Simulation summary

We ran DFT-r2SCAN on a (001) slab of barium indium oxide (Ba2In2O5) (C2/m, no. 12) (17.8 Å film) and found that its ionization energy is 4.93 eV.